Compound	Symmetry	Case	Theory	Density of states within about 0.2 eV of the Fermi energy [states/eV per atom]
anti-rutile Ti2N	-	(110) facet, 10.4-Å-thick slab	BEEF-vdW	0.823
Ti2ZrMoC4	No. 160	(11-20) facet, 6.2-Å-thick slab	PBEsol	0.421